According to GGA-PBEsol, CaZnO2 (No. 123) (remark: doubtful: the cell and its end members may not have kept one structure) has a formation energy referenced to the Fm-3m phases of CaO and ZnO of 96.62 meV per atom. At the DFT-LDA level, Ca3ZnO4 (No. 221) (remark: doubtful: the cell and its end members may not have kept one structure) shows a formation energy referenced to the Fm-3m phases of CaO and ZnO of 77.29 meV per atom.